DFT results

Ti2NbCu6 in P6/mmm; MS2; density of states within about 0.2 eV of the Fermi level: 0.503 states/eV per atom
HfNiZn2 in F-43m; MACE-MPA-0 (machine-learned potential); longitudinal speed of sound in a polycrystal: 4.202 km/s; transverse speed of sound in a polycrystal: 1.946 km/s; elastic Debye temperature: 265.3 K
Ag2SrS2 in No. 164; HSE06; calculated band gap: 1.85 eV
AlTaC2 in No. 123; HISS+SOC; calculated band gap: 0.00 eV